Calculated properties

With r2SCAN meta-GGA, we obtain for a neutral Pd interstitial in Y3Pd2 (R-3) (30-atom cell, Y-rich) a formation energy of 0.68 eV. With r2SCAN meta-GGA, we obtain for neutral antisite In on the Mg sublattice (InMg) in MgTi₄InC₂ (P-6m2, No. 187) (relative to the pure elements, supercell of 32 atoms) a formation energy of -1.19 eV. With PET-OMat-S (machine-learned potential), we obtain for a neutral vacancy on the Ni sublattice (VNi) (next to 12 Ni) in Ni₄Zn (R-3m, No. 166) (35-atom supercell, Ni-rich conditions) a formation energy of 1.59 eV. With PET-MAD-S 1.6 (machine-learned potential), we obtain for neutral antisite Cu on the Au sublattice (CuAu) in AuCu₇ (Fm-3m, No. 225) (32-atom supercell, Cu-rich conditions) a formation energy of 0.06 eV.